According to DFT-HSE06, the (11-20) face of InAuZr in P63mc (11.4 Å thick film) has a work function Φ of 4.4 eV.
At the WC level, the (100) face of Cu2CaAs2 in P4/nmm (8.2 Å thick film) shows a work function Φ of 4.2 eV.
At the DFT-r2SCAN level, a slab cut parallel to the (001) plane of CrRaS2 (≈9-Å-thick layer with the outermost S substituted by O, indices in the ordered crystal's lattice basis) shows a work function Φ of 1.4 eV.
At the DFT-r2SCAN level, a (110) film of YZrZn2 (about 7 Å thick (on the ordered crystal's own axes), with La for the outermost Y) shows a work function Φ of 3.1 eV.
At the BEEF-vdW level, the (010) surface of PbSn5Se6 in C2/m (19.0 Å film) (remark: doubtful) shows a work function Φ of 4.5 eV.
At the r2SCAN+SOC level, the (001) face of AlTa2 in I41/amd (6.5 Å thick film) shows a work function Φ of 4.6 eV.
At the DFT-PBEsol level, the (110) face of Ag4RuY5 in P4/mmm (9.9 Å thick film) shows a work function Φ of 3.4 eV.
According to DFT-HSE06, the (010) face of Au2GeBi2 in P-1 (18.0 Å thick film) has a work function Φ of 4.1 eV.
At the HSEsol+SOC level, the (010) surface of PtAg in Pmmn (7.1 Å film) shows a work function Φ of 5.2 eV.
At the optB88-vdW level, the (110) face of Pt2YCa in Fm-3m (12.1 Å thick film) (remark: doubtful) shows a work function Φ of 2.7 eV.
At the DFT-r2SCAN level, the (10-10) face of Sn2RuLa6 in P-62m (14.5 Å thick film) shows a work function Φ of 2.4 eV.
According to DFT-r2SCAN, the (0001) face of Ga4Ir2Sc in R-3m (6.9 Å thick film) (remark: doubtful) has a work function Φ of 4.4 eV.